Calculated properties

Q: What does the Bethe-Salpeter equation (on r²SCAN's bands) give for K2PtS2 (space group Immm)?
A: The lowest singlet exciton binding energy from the Bethe–Salpeter equation is 0.956 eV, the energy of the first bright exciton relative to the lowest singlet exciton is 593 meV, the splitting between the lowest singlet and the first non-dark singlet is 588 meV, the total oscillator strength f_tot of the first bright exciton is 0.17 per nm³, the lowest bright exciton oscillator strength for optimally polarised light is 0.5 per nm³ and the exciton singlet–triplet splitting is 326.7 meV.